Calculated properties

- Sb-for-Si substitution at plane 4, site 1 (4-fold coordinated by Si) in a-Ti$_{0.50}$Si$_{0.50}$-on-Si contact sample 14: r2SCAN (VASP, relaxed, k points: 4, spin orbit: False) segregation energy from the bulk -0.361 eV, shift of the electron barrier -0.442 eV, volume added by the dopant 4.64 Å³
- B hopping along Ge(for Si⁰)-Si³⁺-O at a Si(110)/SiO2 interface, model E (entry 2: Si-Si 2.30 Å, Si-O-Si 121°) with charge +1: PET-MAD (a learned potential) energy change in the hop 0.766 eV, migration barrier 2.00 eV
- (11-23) GB in Ru with F inserted in interstice 1: PET-MAD (a learned potential) segregation energy per defect -1.88 eV, boundary energy 0.533 J/m², excess volume 0.507 Å
- a-Ti$_{0.50}$(Si,Ge)0.50/Si$_{0.5}$Ge$_{0.5}$ contact sample 17 with B incorporated on Ge site 3 (layer 1, neighbouring atoms: 1 Ti, 2 Ge, 2 Si): PET-MAD (a learned potential, unrelaxed) segregation energy from the bulk -0.0626 eV
- O adsorbed on monolayer Pt on Ru(0001) after exposure to 1000 L of O$_2$ at 250 K: kinetic Monte Carlo on PET-MAD (a learned potential) oxygen coverage 0.51 ML
- O* on Ti(0001): RPA (VASP) O adsorption energy at 1/4 ML -5.96 eV
- HF + F$_2$(H$_3$SiO)Si-OCF$_3$ reaction: CCSD(T) at the basis limit barrier 1.104 eV, reaction energy -0.422 eV
- oxygen adsorbed on Nb(110) after dosing 3 L O$_2$ at 700 K: kinetic Monte Carlo on PET-MAD (a learned potential) oxygen coverage 0.51 ML
- Σ5(310) grain boundary in molybdenum with one carbon atom in interstice 1 and another replacing the host atom at the tight site: LDA (VASP, on a learned potential's structure, mesh ang: 48) segregation energy per defect -1.78 eV, boundary energy -1.90 J/m²
- Σ5(210) Cu GB with S_Cu at the loose site in a cell enlarged by a factor of 2: PET-MAD (a learned potential) segregation energy per defect -0.904 eV, excess volume 0.807 Å
- Co Σ5(210) GB (form II): PET-MAD (a learned potential) boundary energy 1.56 J/m², excess volume 0.137 Å
- Σ5(210) Rh GB interstitially co-doped with S at position 1 and C at position 2: PET-MAD (a learned potential, grain ang: 15, relaxed ang: 10) segregation energy per defect -0.95 eV, boundary energy -0.501 J/m², excess volume 1.88 Å
- H$_2$FSi-CF$_2$CF$_3$ fragmentation with release of C$_2$F$_4$: OrbMol (a learned potential, on PBE0 structures) barrier 1.863 eV, reaction energy 0.005 eV
- sulfur diffusing across site 12 along the 136° Si³⁺-O-Si⁴⁺ bridge at the SiO$_2$/Si(110) interface (model C): PET-MAD (a learned potential) energy change in the hop -0.162 eV, migration barrier 0.799 eV
- oxygen adsorbed on Pd(111) strained by -4.8%: HSE06 (our DFT code) O adsorption energy at 1/4 ML -0.509 eV, change in work function at 1/4 ML 0.57 eV
- oxygen adsorbed on Hf(0001) strained by -3%: r2SCAN (VASP, free layers: 2, layers: 4, spin orbit: False) O adsorption energy at 1/4 ML -6.41 eV, O adsorption energy from 1/4 to 1/2 ML -6.17 eV, O adsorption energy from 1/2 to 1 ML -5.35 eV, upright O vibration at 1/4 ML 467 cm⁻¹